Q: What does DD-r²SCAN give for Sb substituting for La (Sb_La) in hexagonal La₂O₃ in P3̄m1 (net magnetization 1 μB (q = -1), 0 μB (q = -2), metastable geometry for q = -2) (remark: one charge is never the lowest (negative U); the host also self-traps holes; such values missed their lab check)?
A: The classical (Franck-Condon) emission energy for radiative hole capture at charge -2 is 3.06 eV and the E_abs for hole photoemission to the valence band from q = -1 (vertical) is 5.61 eV.

Q: What does r²SCAN give for a substitutional Au dopant adjacent to a Mn interstitial defect (Au_Si–Mnᵢ) in Si (overall spin moment 3 μB when the defect charge is +1, 4 μB when it is 0) (remark: may be a broken-symmetry spin state; such energies were too low in their lab check)?
A: The vertical luminescence energy for conduction-band electron capture, initial defect charge +1 is 0.40 eV, the vertical photoionisation energy for electron release from charge state 0 is 0.53 eV, the classical (Franck-Condon) emission energy for radiative hole capture at charge 0 is 0.24 eV and the E_abs for hole photoemission to the valence band from q = +1 (vertical) is 0.37 eV.

Q: What does HISS give for Fe substituting for Si (Fe_Si) in 4H-CSi in P6₃mc (hexagonal Si site, spin moment 4 μB in charge state 0 and 5 μB in charge state -1) (remark: such values missed their lab check)?
A: The vertical luminescence energy for conduction-band electron capture, initial defect charge 0 is 2.35 eV, the vertical photoionisation energy for electron release from charge state -1 is 2.99 eV, the classical (Franck-Condon) emission energy for radiative hole capture at charge -1 is 0.69 eV and the E_abs for hole photoemission to the valence band from q = 0 (vertical) is 1.33 eV.

Q: What does r²SCAN give for Pb on Al's site in α-Al2O3 in R-3c (net spin 0 μB at charge +1 and 1 μB at charge 0) (remark: such energies were too low in their lab check)?
A: The vertical luminescence energy for conduction-band electron capture, initial defect charge +1 is 2.36 eV, the vertical photoionisation energy for electron release from charge state 0 is 5.22 eV, the classical (Franck-Condon) emission energy for radiative hole capture at charge 0 is 1.93 eV and the E_abs for hole photoemission to the valence band from q = +1 (vertical) is 4.79 eV.

Task: estimate the DD-r²SCAN result for O substituting for As adjacent to a vacant Ga site (O_As–Va_Ga) in GaAs (gallium arsenide) (overall spin moment 2 μB when the defect charge is 0, 1 μB when it is -1) (remark: such values missed their lab check).
Answer: vertical luminescence energy for conduction-band electron capture, initial defect charge 0 0.88 eV and E_abs for hole photoemission to the valence band from q = 0 (vertical) 0.47 eV

Q: What does r²SCAN give for P on N's site next to interstitial Ga in wurtzite GaN in P63mc (net spin 0 μB at charge +3 and 1 μB at charge +2, in a metastable form at charge +3) (remark: one charge is never the lowest (negative U); such energies were too low in their lab check)?
A: The vertical luminescence energy for conduction-band electron capture, initial defect charge +3 is 0.48 eV, the vertical photoionisation energy for electron release from charge state +2 is 1.88 eV, the classical (Franck-Condon) emission energy for radiative hole capture at charge +2 is 0.48 eV and the E_abs for hole photoemission to the valence band from q = +3 (vertical) is 1.89 eV.